La2NiScO6 (P2_1/c, #14) by r2SCAN+U -> valence-band separation E_v1 − E_v2 within the VBM spin channel 0.00 eV
Sc6Al2N (Fm-3m, #225) by r²SCAN -> minimum scandium–nitrogen bond distance d_min 2.18 Å, minimum scandium–aluminum bond distance d_min 3.14 Å
RbV3Cl12 (P-3, #147) by r2SCAN+U+rVV10 -> electric field gradient (EFG) V_zz at rubidium nuclei 0.46 ×10²¹ V/m², η_Q(Rb) 0.00, size of the Rb NMR quadrupolar coupling C_Q 1.50 MHz, highest ν_NQR(Rb) 0.748 MHz, electric field gradient (EFG) V_zz at vanadium nuclei -3.76 ×10²¹ V/m², η_Q(V) 0.55
Ba2AuIn12 (P4/nbm) by r²SCAN -> E_f -0.39 eV/atom